First-principles data

Fe2ZnGaAl2 in Amm2 | PBEsol | energy of mixing ΔE_mix (reference states: FeGaAl and FeZnAl, both in space group I4mm): 6.504 meV/atom
Ba3Ti2S6 in I4/mmm, under biaxial strain of -1% in the (001) plane | PBEsol | D(E) averaged from about 0.4 eV below to about 0.4 eV above E_F: 0.614 states/eV per atom | maximum spin magnetic moment on a single atom: 0.000 μB | strain energy: 2.354 meV/atom | average in-plane stress (tensile positive): -1.560 GPa
InAlS2 in Cm | HSE06 | calculated minimum direct band gap: 1.551 eV
Sc3CoRuNi in I4/mmm | SevenNet-l3i5 (machine-learned potential) | shear modulus (VRH average): 36.31 GPa | E_Hill: 99.09 GPa | highest zone-center phonon frequency of the computed cell: 269.7 cm⁻¹ | energy of mixing ΔE_mix (reference states: Sc3Ru2Ni and Sc3Co2Ni, both in space group P4/mmm): -24.50 meV/atom | polycrystalline Poisson's ratio ν (Hill average): 0.365 | longitudinal wave speed c_L in a polycrystal: 5.275 km s⁻¹